Computed values

Crystal & System & Theory & Remark & Oxygen–silicon bond length [Å] & O–B bond length to the adsorbate [Å] \\
\hline
amorphous SiO2 with 4.1 OH per nm² & surface O atom (bonded to Si, and to B of the adsorbate; 2.3 Å below the adsorbate-free surface's top heavy atom) beside reacted BF3 (split into BF2 (on O) and F (on Si)), coverage 0.69 per nm² & r2SCAN+rVV10 & one small patch, and a learned potential made the glass; the surface is metastable, as it has a lower form; other products may be lower & 1.63 & 1.35 \\